{"formula": "AlMn2O2F3", "sg": "Pnma, #62", "xc": "r2SCAN+U", "ρ [g/cm3]": 4.01, "energy above the convex hull of competing phases [meV/atom]": 59}
{"formula": "PtPd2Co", "sg": "P-6m2, #187", "xc": "DFT (r2SCAN)", "volume [Å³/atom]": 14}
{"formula": "SnAg2Te2S", "sg": "Cmc21, #36", "xc": "r2SCAN+rVV10", "formation enthalpy [eV per atom]": -0.2}
{"formula": "AlHfBa", "sg": "Pmmn, #59", "xc": "DFT (PBEsol)", "volume [Å³/atom]": 32}
{"formula": "RuFeO4", "sg": "I41md, #109", "xc": "DFT (r2SCAN)", "max. atomic moment [μB]": 3.62, "saturation magnetization [T]": 0.00}
{"formula": "Na3PbS", "sg": "R-3m", "xc": "HSE06 with spin-orbit coupling", "theoretical electronic band gap [eV]": 0.5}
{"formula": "FeMo2B2", "sg": "P-6m2, #187", "xc": "DFT (r2SCAN)", "bulk modulus [GPa]": 218}
{"formula": "AgCo2Ti5C5", "sg": "Pmma, #51", "xc": "DFT (PBEsol)", "bulk modulus [GPa]": 216}